Calculated properties

formula  symmetry  system  theory  remark  result
RbGeBr2I  P21/m  neutral vacant I site (VI), 30-atom cell  DD-r²SCANH  -  calculated energy gap between occupied and unoccupied states 2.664 eV; net magnetic moment of the simulation cell (spin only) 1 μB; largest local spin magnetic moment μ_spin 0.370 μB
Sn3Ge5S3Te5  Pm  Sb substituting for Te (site 2 of 5), 20% Sb  HSE06  -  calculated energy gap between occupied and unoccupied states 0.000 eV
Cd2GeAs4  Pnma  substitutional Mn impurity at the As site (MnAs) (4-fold site), 1 in 16  HSE06  doubtful: the moment doesn't fit the electron count, so bands are partly filled on this k-mesh  calculated energy gap between occupied and unoccupied states 0.000 eV; net magnetic moment of the simulation cell (spin only) 4.5 μB; largest local spin magnetic moment μ_spin 4.272 μB
GaAl5P2As4  P3m1  neutral Al on the P site (AlP) (next to 4 Al), 48-atom cell  v2-sregTM  -  calculated energy gap between occupied and unoccupied states 0.000 eV